Calculated properties

| formula | symmetry | theory | volume [A^3/atom] |
|---|---|---|---|
| Sn4Mn4O13 | F-43m | PBE+U | 11.7 |